First-principles data

| Crystal | Space group | Case | Method | Remark | Result |
|---|---|---|---|---|---|
| Cd<sub>2</sub>SeTe | Pmm2 | Se-site S (SSe) (site 2 of 3), 1 in every 6 substituted | r²SCAN | - | lattice constant a 4.489 Å; lattice constant b 4.488 Å; lattice constant c 18.82 Å; mean distance from the doped site to its 4 nearest neighbours 2.585 Å; change in volume per atom -1.028 % |
| Y3Pt2Ni | P4/mmm | - | r2SCAN+rVV10 | - | density of states within about 0.4 eV of the Fermi level 0.545 states/eV per atom |
| Ta<sub>5</sub>Nb<sub>3</sub>C<sub>8</sub> | P4/mmm | Ta-site Hf (HfTa) (site 2 of 2), 1 in every 10 substituted | GGA-PBEsol | - | substitution energy -0.77 eV |
| PtCu2 | I41/amd | - | r²SCAN | - | formation energy -0.16 eV/atom |
| Mg<sub>3</sub>Y<sub>2</sub>Cu | R-3m | neutral Mg on the Cu site (MgCu), 24-atom cell, chemical potentials of the pure elements | HSE | doubtful: it includes the strain energy of another functional's geometry | formation energy 0.03 eV |
| PdZrMoSe6 | Cm | neutral B interstitial, 27-atom cell, from the pure elements | OFR2 | doubtful: it includes the strain energy of another functional's geometry | formation energy 1.33 eV |
| CaScSe<sub>2</sub> | - | (100)-cut slab, ~8 Å slab cut parallel to {110} of the cubic parent structure, with Mg occupying the outermost Ca sites | WC | - | work function 3.47 eV |
| GaAl3PAs3 | P3m1 | neutral As-on-Ga antisite, 32-atom cell, from the pure elements | GGA-PBEsol | - | formation energy 1.90 eV |
| Ga<sub>4</sub>NP<sub>3</sub> | P3m1 | neutral P on the Ga site (PGa) (site 2 of 4), 32 atoms/cell | GGA-PBEsol | - | theoretical gap between filled and empty levels 0.000 eV |
| InAl2P2As | Cm | (010) surface, 8.0 Å film | GGA-PBEsol | - | ionization energy 5.53 eV |
| Na<sub>7</sub>PbLi<sub>8</sub>S<sub>8</sub> | Cm | far configuration | vdW-DF2 | doubtful: it includes the strain energy of another functional's geometry | interaction energy of the pair (negative for attraction) -0.224 eV |
| HfVF<sub>6</sub> | Fm-3m | - | TM | - | theoretical widest gap near the Fermi level 1.667 eV; theoretical gap between filled and empty levels 1.667 eV |
| Pt<sub>2</sub>GaSi | P2<sub>1</sub>/m | - | DFT-LDA | doubtful: it includes the strain energy of another functional's geometry | formation energy -0.75 eV/atom |
| Ca2Au3Bi | P6/mmm | Ti substituting for Ca (next to 12 Au and 2 Ca), 1 in 12 | GGA-PBEsol | - | substitution energy 1.80 eV |
| Y<sub>4</sub>PdNi | C2/c | (001)-oriented surface, d<sub>slab</sub> = 7.7 Å | GGA-PBEsol | - | theoretical band gap 0.00 eV |
| MnNi6Sb | P-6m2 | Pt substituting for Ni (site 2 of 2), 1 in 18 | PET-OMat-S (machine-learned potential) | not the ground state | substitution energy -0.19 eV |
| Ba<sub>2</sub>Sr<sub>2</sub>Cu | P4/mmm | - | r²SCAN | - | density of states within about 0.4 eV of the Fermi level 1.055 states/eV per atom |
| Rb<sub>2</sub>HgO<sub>2</sub> | I4/mmm | (110)-oriented surface, d<sub>slab</sub> = 11.6 Å | r2SCAN+D4 | - | theoretical band gap 2.57 eV |
| CaMg2Cu2 | Cmc21 | - | GGA-PBEsol | without LO-TO splitting | highest zone-center phonon frequency 288 cm-1 |
| Ta<sub>4</sub>Nb<sub>3</sub>C<sub>7</sub> | R-3m | Ta-site Ti (TiTa) (site 1 of 2), dopant: Ti, 8.33% | r²SCAN | - | lattice constant a 3.158 Å; lattice constant c 54.13 Å; mean distance from the doped site to its 6 nearest neighbours 2.205 Å; change in volume per atom -0.386 % |
| BeZnTe<sub>2</sub> | Pmc2<sub>1</sub> | neutral Te-site vacancy (VTe) (site 1 of 2), 32 atoms/cell | HSE | - | mean outward shift of the defect site's first shell of neighbours -0.104 Å; largest shift of a host atom 1.024 Å |
| Mg<sub>2</sub>Rh<sub>2</sub>Al | P4/mbm | (100)-oriented surface, d<sub>slab</sub> = 6.3 Å | r²SCAN | - | surface energy 1.92 J/m2 |
| Ni<sub>8</sub>Sb | I4/mmm | - | PBEsol+DMFT | - | largest lasting moment of a d shell in the paramagnet 0.229 μB; largest instantaneous moment of a d shell 1.024 μB; mass enhancement of the quasiparticles 1.950 |
| LaNiO<sub>6</sub>I | P312 | - | SOGGA | - | largest spin moment on one atom 1.539 μB |